With r2SCAN+rVV10, we obtain for WTaTe4 [R3m] a formation energy of -0.23 eV per atom.
With PBEsol, we obtain for TaMoRuPt [Ama2] (remark: without LO-TO splitting) a highest zone-center phonon of 282 cm⁻¹.